Calculations on orthorhombic TiOsGe (space group Ima2, no. 46) with DFT-r2SCAN yield a formation enthalpy of -0.58 eV atom⁻¹.

With DFT-r2SCAN, we obtain for monoclinic Ca3AgGa3 (space group C2/m, no. 12) an ε1 at 633 nm of -6.5 and an ε″(633 nm) of 15.